Computed values

Q: What does r²SCAN give for Li_i at the 30° C-core Shockley partial in cubic silicon carbide in F-43m (Burgers vector 1/6⟨112⟩, line along ⟨110⟩, glide plane (111), core structure: glide set, with its core atoms paired along the line, one defect per 12.3 Å of line) (remark: this method missed its lab check in Si)?
A: The segregation energy to the dislocation with EF at VBM + 0.49 eV, sign chosen so that positive means attraction is 0.51 eV and the segregation energy to the dislocation with EF at VBM + 1.72 eV, sign chosen so that positive means attraction is 1.74 eV.

Task: estimate the r²SCAN result for P on Ga's site at the Ga core of the 30° Shockley partial in GaAs in F-43m (Burgers vector 1/6⟨112⟩, line along ⟨110⟩, glide plane (111), core structure: glide set, with its core atoms paired along the line, one defect per 16.0 Å of line) (remark: this method missed its lab check in Si).
Answer: binding energy to the dislocation in charge state 0 (positive = attractive) 1.42 eV